Simulation summary

- free-standing h-BN monolayer with one B vacancy and one Ru adatom, at 6% biaxial tensile strain, adsorption minimum, periodically repeated 71-atom sheet: r2SCAN+rVV10 highest occupied eigenvalue aligned to the electrostatic vacuum potential on the atom's side -4.70 eV, energy of the lowest unoccupied state referenced to the atom-side vacuum level -3.81 eV
- gas-phase reaction BMe → B + Me: a collision-limit estimate on ωB97M(2)//PBE0-D3(BJ) (remark: not checked against measurements) log10 of an upper bound on the high-pressure rate constant in s⁻¹ at 200 °C -26.5, log10 of an upper bound on the high-pressure rate constant in s⁻¹ at 300 °C -19.0, log10 of an upper bound on the high-pressure rate constant in s⁻¹ at 400 °C -13.7